Computed values

K3GaO3 (space group C2/m) by PBEsol -> lattice parameter a 7.082 Å, b-axis lattice constant 11.05 Å, unit-cell parameter c 6.452 Å, density ρ 3.159 g cm⁻³, average nearest-neighbor distance 2.191 Å, cell angle beta (conventional cell) 101.8 deg
GaInC3N6 (space group R3c, no. 161) by MACE-MPA-0 (machine-learned potential) -> E_form -0.07 eV/atom
SnPbSe2 (space group P4/mmm, no. 123) by PBE (remark: doubtful) -> c44 17.69 GPa, Poisson's ratio (Hill) 0.253, speed of sound (longitudinal, polycrystalline) 3.507 km s⁻¹, transverse sound velocity vt of the polycrystalline aggregate 2.016 km s⁻¹, Debye characteristic temperature from elastic data 217.4 K
In2TeSe, sheet by PET-OMAD-S (machine-learned potential) -> mean 2D Young's modulus 40.60 N/m
ordered Cd0.25Zn0.25Hg0.5Te (space group P-42m, no. 111), +3% uniaxial strain along [001] by PBEsol -> average volume per atom 33.0 Å³/atom
K4PbCS (space group R3m) by PET-OMat-S+D3(BJ) (machine-learned potential) -> E_form 0.01 eV/atom
Al2Mo (space group Fm-3m, no. 225) by PET-OMat-S (machine-learned potential) -> c11 60.23 GPa, c12 95.62 GPa, c44 -23.46 GPa
Cu2TlSe2O10 (space group C2/m) by PBEsol -> distance from oxygen to the closest atom in its first coordination shell 1.624 Å, distance from O to its farthest first-shell neighbor 1.878 Å
TaNb2N3 (space group Cm) by LDA (remark: doubtful: it includes the strain energy of another functional's geometry) -> E_form -1.59 eV/atom
Fe3Nb (space group Fm-3m, no. 225), on the lattice of NbW3 by r2SCAN -> lowest optical-branch frequency at the BZ center (negative for an imaginary mode) 128.2 cm⁻¹
ordered Ga0.5Al0.5P (space group P-4m2, no. 115), -0.5% biaxial strain in the (001) plane by TASK -> orientationally averaged effective hole mass (harmonic average) 0.313 m_0
WMoSe2Te2 (space group P-6m2), +1% uniaxial strain along [11-20] by rev-vdW-DF2 -> unit-cell parameter c 13.59 Å, density ρ 8.334 g cm⁻³, average nearest-neighbor distance 2.638 Å, distance from tellurium to the closest atom in its first coordination shell 2.709 Å, distance from Te to its farthest first-shell neighbor 2.715 Å, strain averaged over the two transverse directions -0.208 %